compound, space group, system, functional, remark, surface energy per unit area [J/m^2]
Ti2TaO3, P4/mmm, (001) surface, DFT (r2SCAN), -, 1.4
CrRu11AlGe11, P3, (10-10) surface, DFT (r2SCAN), -, 1.9
Al₃VO₆, No. 33, (001) slab, r2SCAN+U, may be polar, 1.8
Ti₄ON, No. 164, (01-14) slab, DFT (r2SCAN), -, 2.2
Ag4GaTa3O12, P21/m, (100) surface, DFT (r2SCAN), -, 0.8
PbBAsO₅, No. 144, (11-20) slab, DFT (r2SCAN), -, 0.4
Ti₄Ag₂Au₃C₃, No. 194, (0001) slab, DFT (r2SCAN), -, 0.9
CaAlC, No. 166, (0001) slab, r2SCAN+rVV10, -, 0.9
Sr₁₁As₆O₂, No. 115, (112) slab, DFT (r2SCAN), may be polar, 0.7
SrTa4C4, I4/m, (110) surface, DFT-PBEsol, -, 2.2
L12 ScAl₃, -, (100) slab, DFT (r2SCAN), -, 1.4
Ru₄ZnAl₂Sn, No. 123, (110) slab, r2SCAN+rVV10, -, 2.6
Li₂Ag₈Pb₅Mg₅S₂₀, No. 82, (100) slab, r2SCAN+rVV10, -, 0.6
K2HgSiO4, I-4, (101) surface, DFT (r2SCAN), -, 0.6
RhBi2, P-1, (100) surface, r2SCAN+rVV10, -, 0.3
Sr5Sn2P6, Pbam, (100) surface, DFT (r2SCAN), -, 0.6
Sc2NiRu, Fm-3m, (110) surface, DFT (r2SCAN), -, 1.9
HgSc₂Hf₂N₃, No. 194, (10-12) slab, DFT (LDA), -, 2.0
Ba₂InN, No. 63, (151) slab, r2SCAN+rVV10, -, 0.5
Bi₄Se₂S, No. 166, (0001) slab, r2SCAN+rVV10, -, 0.2
AgMnS₂, No. 122, (102) slab, DFT (r2SCAN), -, 0.5
CsMgPO₄, No. 62, (011) slab, DFT (r2SCAN), -, 0.7
Sr3SiO5, P4/ncc, (112) surface, DFT (r2SCAN), -, 1.2
Pb₂CdS₂F₂, No. 137, (112) slab, DFT (r2SCAN), -, 0.3
Y2Ir3Al9, Cmcm, (110) surface, DFT (r2SCAN), -, 1.8
Cu3Ta2O8, P-1, (010) surface, DFT-PBEsol, may be polar, 0.7
Cr₅B₄, No. 71, (141) slab, DFT (r2SCAN), -, 2.8
CaPtIn₂, No. 63, (170) slab, DFT (r2SCAN), -, 0.9
MoB, No. 62, (101) slab, DFT (r2SCAN), -, 2.7
AcI₃, No. 176, (12-30) slab, DFT (r2SCAN), -, 0.1
Hf2Pb2N, P-3m1, (0001) surface, DFT (r2SCAN), -, 0.1
Ba₂Gd₂O₅, No. 99, (101) slab, r2SCAN+rVV10, may be polar, 0.9